Computed values

According to PBEsol, the (11-20) surface plane of Pb₂CGe (R3m) (8.2 Å thick film) has a work function of 4.02 eV. According to PBEsol, the (100) surface of Si2CGe (Pmn21) (5.0 Å film) has a work function of 4.86 eV. According to LDA, the (001) surface plane of AuBe (P2₁3) (9.3 Å thick film) has a work function of 5.05 eV. At the LDA level, the (110) surface plane of Fe₂CoNi (P4/mmm) (8.1 Å thick film) shows a work function of 5.10 eV. At the PBEsol level, the (001) surface plane of Ti₃Sn₂Sb₂ (C2/m) (16.1 Å thick film) shows a work function of 4.12 eV. At the r2SCAN+D3(BJ) level, a sheet of TiSnSSe3 (Pm) (2 layers) (remark: doubtful) shows a work function of 5.96 eV. According to LDA, the (100) surface plane of Ag₂PdSn (Pmmn) (4.7 Å thick film) has a work function of 4.54 eV. According to PBE, the (100) surface plane of Pd₂GeSi (Pmn2₁) (3.5 Å thick film) has a work function of 4.72 eV. According to LDA, the (110) surface plane of CsCl-type FeCo (4.0 Å thick film) has a work function of 4.55 eV. According to r2SCAN, the (11-20) surface of LiMoC2 (R-3m) (7.7 Å film) has a work function of 4.80 eV. At the r2SCAN level, the (001) surface plane of Cd (elemental cadmium) (I4/mmm) (13.0 Å thick film) shows a work function of 3.78 eV. Measurements on Cd (P63/mmc) find a work function of 4.22 eV (relatively uncertain, contact potential difference). According to PBEsol, the (100) surface plane of BaSi (barium monosilicide) (Cmcm) (4.9 Å thick film) has a work function of 2.28 eV. At the r2SCAN+D3(BJ) level, a nanosheet of NbW₂S₆ (Cm) (thickness of 2 layers) shows a work function of 5.97 eV. At the PBEsol level, the (010) surface plane of TiMo₃CN (Imm2) (4.2 Å thick film) shows a work function of 4.16 eV. According to vdW-DF-C09, a nanosheet of GeGa₂Te₄ (R3m) (1-layer slab) (remark: doubtful) has a work function of 4.84 eV. At the AM05 level, the (100) surface plane of Y₂AlSnGe₂ (C2/m) (20.8 Å thick film) shows a work function of 2.52 eV.